Computed values

compound	symmetry	functional	net magnetization [μB per atom]
MoKF4	C2	DFT (r2SCAN)	0.00
RhLaAs	I41md	r2SCAN+rVV10	0.00
BaTcP	P4/nmm	DFT (r2SCAN)	0.18
Ba2AgTaO6	I4/mmm	DFT (r2SCAN)	0.00
PdBe2	Fm-3m	DFT (r2SCAN)	0.00
TcO5S	Pna21	DFT (r2SCAN)	0.00
PdK2S2	Immm	DFT (r2SCAN)	0.00
BeSiO3	R-3c	DFT (r2SCAN)	0.00